First-principles data

With DFT (r2SCAN), we obtain for LiBi2RuO6 (P21/c) a conduction-band effective mass at 10° from the a axis of 2.5 m_0, a b-axis electron effective mass of 4.0 m_0 and an electron effective mass in a direction tilted 10 degrees from the perpendicular to the ab plane of 6.0 m_0.